DFT results

O vacancy with 2 added H atoms near the amorphous HfO2/amorphous SiO2 interface (5.5 angstroms inside the HfO2 (amorphous) from interface 1) was studied in TASK (remark: one site in one model; the same calculation in HSE06 missed its lab check), where its thermodynamic charge-state transition energy (+2/0) measured from the valence band top of amorphous HfO2 equals 3.23 eV.